Simulation summary

At the r2SCAN+rVV10 with HSE06 band edges level, F-43m GaSb(100) deposited on I-42d CuAlTe2(001), coincidence cell 2 (remark: not checked against measurements) shows a valence offset (film less substrate) of 0.42 eV and a conduction offset (film less substrate) of -1.08 eV.
According to r2SCAN+rVV10, Fm-3m ScS(100) on an I41/amd Mg2NF(001) substrate has a shortest distance across of 2.34 Å and an interface dipole of 0.48 eV.
According to r2SCAN+rVV10 with HSE06 band edges, Pa-3 FeS2(100) with a Fm-3m Cu(100) overlayer (remark: this method failed a lab check: a barrier's change between two metals on one substrate) has an electron barrier of 0.42 eV and a hole barrier of 1.82 eV.
At the HSE06 + SOC level, the Al0.25Ga0.75As/AlAs0.4375P0.5625 heterojunction, coherently strained to (001)-oriented GaAs shows an electron barrier from the first layer into the second of -0.343 eV, a hole barrier from the first layer into the second of 0.622 eV, a computed first layer's gap of 1.623 eV and a computed second layer's gap of 1.902 eV.